First-principles data

Crystal & System & Method & Remark & Mean ICOHP of the intact C–C back bonds before modification, for surface C bonded to 1 H of the added atoms [eV] & Average back-bond ICOHP to C after surface modification (unbroken bonds, surface C with 1 added H) [eV] \\
\hline
diamond(100)-(2×1) with each dimer atom capped by one H, plus 4.0 nm⁻² adsorbed HF & in-plane supercell area: 1.01 nm2 & r2SCAN+rVV10 & a rebuilt layer, which a real surface needn't reach; from a provisional projection & -10.65 & -10.70 \\